Calculated properties

[PW91] GeSi4C5 [I-4m2], neutral C interstitial, 50-atom cell, from the pure elements (remark: doubtful: it includes the strain energy of another functional's geometry): energy of formation = 6.16 eV
[r2SCAN meta-GGA] TiSi₃O₈ [Cmmm, no. 65], neutral V_O defect (site 1 of 3), 24-atom cell: calculated max. energy gap near EF = 1.285 eV, calculated E_LUMO − E_HOMO = 1.080 eV